Cs2SeF2Cl4 in No. 139 was studied in r2SCAN meta-GGA, where its electron effective mass equals 0.90 m_0.
Within PBEsol+SOC, K2H2Se in No. 15 (remark: doubtful) is found to have a directionally averaged hole effective mass (harmonic mean) of 3.660 m_0.